DFT results

compound & case & theory & zero-point energy [eV] & lowest harmonic wavenumber [cm-1] & highest harmonic wavenumber [cm-1] \\
\hline
gaseous HfF2(NH2)⁻ & singlet, anion of: amidodifluorohafnium & ωB97X-D3(BJ) & 0.701 & 62 & 3629 \\